monoclinic Cu3 Ga9 In2 La6 Zn10 (space group No. 3), closely spaced dopants
functional: DFT-HSE06
remark: doubtful: the average over energy may be far from the value at the Fermi level itself, and can even change the other way
DOS near E<sub>F</sub> (about ±0.4 eV): 0.307 states/eV per atom

tetragonal Mo1 Pt4 (space group No. 139), Ag-for-Pt substitution (AgPt) (next to 12 Pt), 2.78% Ag doping
functional: DFT-r2SCAN
DOS near E<sub>F</sub> (about ±0.4 eV): 0.916 states/eV per atom